Calculations on a surface As atom (bonded to 3 Ga, and to F of the adsorbate; 0.4 Å below the adsorbate-free surface's top heavy atom) beside reacted XeF2 (split into Xe (with no bond to the surface), F (on Ga) and F (on As)) on bare GaAs(110) (coverage 0.74 per nm²) with r2SCAN on r2SCAN+rVV10 geometries (remark: other products may be lower) yield a ground-state QTAIM charge of As of 0.13 e and a Bader charge on As in the core-hole state, including the charge of the hole of 0.08 e.